Within EAM (force field), FeCoPtNi in P4mm (remark: without LO-TO splitting) is found to have a highest-frequency Γ mode without LO–TO splitting of 296 1/cm. Within PBE, rocksalt sodium iodide is found to have a static k value of 8.1. When NaI (Fm-3m) is measured, the static permittivity is 7.28 (298 K).